First-principles data

PET-OMAD-S (machine-learned potential) predicts that FeCoAl2 in Fm-3m (at 10 GPa) has a polycrystalline longitudinal sound velocity of 7.928 km/s, a transverse sound velocity v_t of the polycrystalline aggregate of 4.565 km/s and a Θ_D (elastic) of 683.5 K. DFT (PBEsol) gives Al₂RbCsS₄ in C2 a polycrystalline longitudinal sound velocity of 3.134 km/s, a transverse sound velocity v_t of the polycrystalline aggregate of 1.719 km/s and a Θ_D (elastic) of 185.7 K. PET-OMat-S (machine-learned potential) predicts that PtCo₃N in Pm3̄m has a polycrystalline longitudinal sound velocity of 5.505 km/s, a transverse sound velocity v_t of the polycrystalline aggregate of 2.985 km/s and a Θ_D (elastic) of 446.1 K. DFT (PBEsol) predicts that W₄La₂SiGe₃C₂ in I4mm has a polycrystalline longitudinal sound velocity of 5.551 km/s, a transverse sound velocity v_t of the polycrystalline aggregate of 3.223 km/s and a Θ_D (elastic) of 418.4 K. DFT (r2SCAN) predicts that BeMg₃P₂N₆ in P1 has a polycrystalline longitudinal sound velocity of 10.04 km/s, a transverse sound velocity v_t of the polycrystalline aggregate of 5.758 km/s and a Θ_D (elastic) of 884.3 K. DFT (PBEsol) gives Zr₃Si₃N₈ in R3̄m a polycrystalline longitudinal sound velocity of 8.141 km/s, a transverse sound velocity v_t of the polycrystalline aggregate of 4.005 km/s and a Θ_D (elastic) of 605.3 K. DFT (PBEsol) gives Ga₂InRu₆Hf₃ in Immm a polycrystalline longitudinal sound velocity of 5.088 km/s, a transverse sound velocity v_t of the polycrystalline aggregate of 2.602 km/s and a Θ_D (elastic) of 349.1 K. hybrid DFT (HSE06) gives AlGaPSb in Pmc2₁ a polycrystalline longitudinal sound velocity of 5.401 km/s, a transverse sound velocity v_t of the polycrystalline aggregate of 3.115 km/s and a Θ_D (elastic) of 354.6 K. PET-OMAD-S (machine-learned potential) gives gamma-CuI in F4̄3m (at 1 GPa) a polycrystalline longitudinal sound velocity of 3.468 km/s, a transverse sound velocity v_t of the polycrystalline aggregate of 1.554 km/s and a Θ_D (elastic) of 176.4 K. Experimentally, CuI (F-43m) at ambient pressure has a Debye temperature of 180 K. Experimentally, CuI (zincblende, F-43m) at ambient pressure has a longitudinal speed of sound of 2.797 km/s (single crystal, 300 K, Hill average of single-crystal constants, ultrasonic pulse). PET-OMAD-S (machine-learned potential) gives AlPtSi in F4̄3m a polycrystalline longitudinal sound velocity of 4.748 km/s, a transverse sound velocity v_t of the polycrystalline aggregate of 2.020 km/s and a Θ_D (elastic) of 268.6 K. HSEsol predicts that Al3Ga2P3Se3 in Pmm2 has a polycrystalline longitudinal sound velocity of 5.333 km/s, a transverse sound velocity v_t of the polycrystalline aggregate of 3.030 km/s and a Θ_D (elastic) of 358.1 K. DFT (PBEsol) gives ScSr₂ in I4/mmm a polycrystalline longitudinal sound velocity of 3.254 km/s, a transverse sound velocity v_t of the polycrystalline aggregate of 1.857 km/s and a Θ_D (elastic) of 180.7 K. PET-OMat-S (machine-learned potential) gives Sr₃PCl₃ in Pm3̄m a polycrystalline longitudinal sound velocity of 4.610 km/s, a transverse sound velocity v_t of the polycrystalline aggregate of 2.718 km/s and a Θ_D (elastic) of 283.3 K. SOGGA gives PdAgTa in Ama2 a polycrystalline longitudinal sound velocity of 4.703 km/s, a transverse sound velocity v_t of the polycrystalline aggregate of 2.301 km/s and a Θ_D (elastic) of 306.8 K. DFT (PBEsol) predicts that SnGaCa₂Ba₂ in P1̄ has a polycrystalline longitudinal sound velocity of 3.000 km/s, a transverse sound velocity v_t of the polycrystalline aggregate of 1.705 km/s and a Θ_D (elastic) of 171.6 K. DFT (PBEsol) gives Al₄Ag₃CuTa₄ in P2/m a polycrystalline longitudinal sound velocity of 5.267 km/s, a transverse sound velocity v_t of the polycrystalline aggregate of 2.974 km/s and a Θ_D (elastic) of 394.5 K.